| crystal | space group | theory | heat of formation [eV atom⁻¹] |
|---|---|---|---|
| ScTl2LiF6 | Fm-3m | r²SCAN | -3.12 |